{"compound": "NaTiS2 (sodium titanium sulfide)", "space_group": "P-3m1, #164", "method": "r²SCAN+rVV10", "calculated electronic band gap [eV]": 0.00}